Compound; Symmetry; System; Functional; Remark; Average DOS within approximately ±0.4 eV of the Fermi level [states/eV per atom]
La-Zn-In compound La2Zn2In3; P21/m; Au substituting for Zn (Au_Zn), 1 out of 8; r2SCAN+D4; doubtful: the average over energy may be far from the value at the Fermi level itself, and can even change the other way; 0.471